First-principles data

compound & space group & system & theory & remark & result \\
\hline
NbBSi$_2$ & R3m, no. 160 & same cell size and shape as NbBGe$_2$ & WC & - & density of states within about 0.2 eV of the Fermi level 0.375 states/eV per atom; mean Fermi velocity 5.641 10⁵ m/s \\
HfZrP$_2$I$_2$ & - & sheet & PBEsol & doubtful & ionization potential 6.43 eV \\
1:2 ordered perovskite barium magnesium niobate & - & ε_[0001] = -1.2%, uniaxial & r2SCAN & doubtful & hole mass (harmonic mean over directions) 1.286 m_e \\
Sr$_3$CoIrO$_6$ & R$\bar{3}$c, no. 167 & (0001) in-plane biaxial strain of +4.5%, no out-of-plane cell relaxation & PBEsol & - & net moment 0.36 μB per atom \\
potassium titanium tantalum oxide (KTi2TaO6) & P4mm & at 15 GPa & PBE & not the ground state & net moment 0.15 μB per atom \\
TiNb$_2$N$_3$ & P$\bar{3}$m1, no. 164 & same cell size and shape as ZrNb$_2$N$_3$ & PBEsol & - & mean distance to the nearest neighbour 2.203 Å; mean distance from the Ti site to its 6 nearest neighbours 2.176 Å \\
Cu$_2$AuAg & Pmm2, no. 25 & (001) in-plane biaxial strain of -0.5% & PBEsol & - & volume 14.3 Å³ per atom \\
Ti3VC2N2 & R3m & -3% biaxial strain in the (0001) plane & PBEsol & - & lattice constant a 2.892 Å; lattice constant c 29.71 Å; density 5.709 g/cm³; mean distance to the nearest neighbour 2.067 Å; shortest distance from Ti to its first shell of neighbours 2.064 Å; longest distance from Ti to its first shell of neighbours 2.108 Å \\
3R-WS2 & R3m & - & GFN1-xTB (tight binding) & doubtful: it relaxed to a cell whose proportions differ from the given one's by over 8% & elastic constant C33 75.85 GPa; elastic constant C44 14.44 GPa; Poisson's ratio (Hill average) 0.243 \\
PbHgS2 & R3m & at 1.5 GPa & r2SCAN+D3(BJ) & - & volume 22.9 Å³ per atom \\
TlGaSeTe & Fmmm, no. 69 & ε_[100] = -1.6%, uniaxial & PBEsol & - & volume 27.3 Å³ per atom \\
ordered Hf$_{0.25}$Ti$_{0.75}$O$_2$ & Cmmm, no. 65 & - & r2SCAN & - & calculated smallest direct gap 2.465 eV \\